BEEF-vdW on rev-vdW-DF2 geometries predicts that an ordered monolayer of the thiol C6H6S (R-SH → RS* + ½ H2, R = phenyl) on pristine (100) face of ZrN (grafting density 3.82 molecules/nm², 2 per simulation cell) (remark: not checked against measurements) has a grafting energy per molecule from the vapour onto the ungrafted surface (favourable when negative) of -1.84 eV and a work function of the bare surface of 2.71 eV.